compound, symmetry, case, functional, result
Ca2Pd2Sb, "C2/c, monoclinic", "(101) surface plane, outermost layer Pd, subsurface Ca", r2SCAN meta-GGA, work function φ 3.59 eV
rock-salt MgO, -, "C_{i} diffusion, +4 charge state", r2SCAN meta-GGA, migration barrier in all three dimensions 2.61 eV